Computed values

HISS run on Si vacancy near the SiO2/Si0.75Ge0.25(110) interface (Si0.75Ge0.25 strained to Si), 2.9 Å into the Si0.75Ge0.25 from interface 1, at a site bonded to 2 Ge + 2 Si (remark: one site in one model; a metastable level in HSE06; the carrier is trapped on other atoms nearby; the same calculation in HSE06 missed its lab check) finished: E(-1/-2) − EV, with EV of Si0.75Ge0.25 = 1.11 eV
r²SCAN run on C (#227), mode I cleavage on (311), cut between atomic planes 0.80 Å apart finished: traction at a rigid opening displacement of 0.15 Å = 95.6 GPa, traction at a rigid opening displacement of 0.3 Å = 153.1 GPa, traction at a rigid opening displacement of 0.45 Å = 182.0 GPa, traction at a rigid opening displacement of 0.55 Å = 189.1 GPa, traction at a rigid opening displacement of 0.6 Å = 187.8 GPa, traction at a rigid opening displacement of 0.8 Å = 127.4 GPa